DFT results

With GGA-PBEsol, we obtain for SmCrGe3 (P63/mmc, hexagonal) a mean atomic volume of 17.8 Å3/atom.

Calculations on Hf5TaN6 (Amm2, orthorhombic) with SevenNet-0 (machine-learned potential) yield a mean atomic volume of 11.5 Å3/atom.

Calculations on Hf5Nb3 (Pm, monoclinic) with r²SCAN yield an average DOS within approximately ±0.2 eV of the Fermi level of 1.008 states/eV per atom.

With rigid-ion Morse (force field), we obtain for CaSrGe2O6 (P4/mmm, tetragonal) a bulk modulus B of 207 GPa.

Calculations on NaLiNb2O6 (R3, rhombohedral) (uniaxially strained by -3% along [0001]) with SevenNet-0 (machine-learned potential) yield a mean atomic volume of 11.8 Å3/atom.

With GGA-PBE, we obtain for HfFe6Ga6 (Immm) a cell length a of 4.979 Å, a lattice parameter b of 8.396 Å and a c-axis lattice parameter of 8.564 Å.

With GGA-PBE, we obtain for ZrTi3O8 (P-4m2) (-2.4% biaxial strain in the (110) plane) a total energy per atom referenced to zero strain of 9.450 meV per atom and a mean biaxial stress (tension positive) of -4.933 GPa.

Calculations on YSc4N5 (I4/mmm, tetragonal) with GGA-PBEsol yield a bulk modulus B of 199 GPa.

With GFN1-xTB (tight binding), we obtain for InBGaAl2P5 (R3m, rhombohedral) a mean atomic volume of 20.7 Å3/atom.

Calculations on Co3Au (Pm-3m, cubic) (uniaxially strained by +3% along [111]) with EAM (force field) yield a mean atomic volume of 12.8 Å3/atom.

With GGA-PBEsol, we obtain for CaCuSnO4 (I4mm, tetragonal) (6 GPa) a mean atomic volume of 11.2 Å3/atom.

With AM05, we obtain for Al3InP4 (Amm2, orthorhombic) (uniaxially strained by +0.75% along [100]) a calculated bandgap energy of 1.42 eV.